Calculations on VRe intermetallic (P2_1/m) with DFT (r2SCAN) yield a shortest interatomic distance involving Re of 2.562 Å.